* Cl-doped Σ11 (113)[1-10] symmetric tilt grain boundary in bcc Mo, Mo substitutional site, 1.4 Å off the boundary plane, 1 solute/0.99 nm²: r2SCAN (remark: this method missed its lab check; the solute relaxes over 1 Å off that site) E_seg relative to a substitutional site in bulk Mo (negative if bound) -2.11 eV